Q: What does ωB97M(2)//PBE0-D3(BJ) give for the gas-phase reaction AsH2(OMe) → AsH3 + HCHO (remark: not checked against measurements)?
A: The reaction enthalpy at 298 K is 63.7 kJ/mol.

Q: What does CCSD(T)//PBE0-D3(BJ) give for the gas-phase reaction B(OiPr)3 + H2S → B(OiPr)2(SH) + iPrOH (remark: not checked against measurements)?
A: The reaction enthalpy at 298 K is 71.6 kJ/mol.

Q: What does CCSD(T)//ωB97X-D3(BJ) give for the ligand-exchange pathway from In(CH3)3 + AlH(CH3)2 to InH(CH3)2 + Al(CH3)3 in the gas phase (remark: not checked against measurements)?
A: The reaction enthalpy at 298 K is -18.7 kJ/mol.

Task: estimate the r2SCAN+rVV10//PBE0-D3(BJ) result for the gas-phase reaction C2H6 → C2H4 + H2 (remark: not checked against measurements).
Answer: reaction enthalpy at 298 K 147.0 kJ/mol

Task: estimate the optB88-vdW//PBE0-D3(BJ) result for the gas-phase reaction CH3NC(CH3)NCO → CH3C(N)NCO + CH3 (remark: not checked against measurements).
Answer: reaction enthalpy at 298 K 326.3 kJ/mol

Task: estimate the r2SCAN-D4//ωB97X-D3(BJ) result for the bimolecular gas-phase insertion step SiCl2 + SiH2Cl2 → SiH2ClSiCl3.
Answer: reaction enthalpy at 298 K -150.4 kJ/mol

Q: What does CCSD(T)//ωB97X-D3(BJ) give for the gas-phase silylation SiH2I2 + SiH4 → SiH3SiHI2 + H2 (remark: not checked against measurements)?
A: The reaction enthalpy at 298 K is 4.6 kJ/mol.

Q: What does PW6B95-D3(BJ)//ωB97X-D3(BJ) give for the gas-phase ligand exchange Pt(MeCp)(CH3)3 + BCl3 → Pt(MeCp)(CH3)2Cl + BCl2CH3 (remark: not checked against measurements)?
A: The reaction enthalpy at 298 K is -16.7 kJ/mol.